First-principles data

α-cristobalite SiO2(101) slab bearing 4.9 single silanols (≡Si-OH) per square nanometer of surface, band of the Si-O stretch of O bonded to Hf and Si (mixed with the Hf-O stretch of O bonded to Hf and Si; one mode per cell) at the reacting site before the step O-HfCl3* + H → O-HfCl2* + HCl (earlier: HfCl4 binds at O-H and loses Cl as HCl), 1.6 nm² supercell by PBEsol (remark: not checked against measurements) -> IR intensity per cell from the dynamic dipole normal to the surface 310 km/mol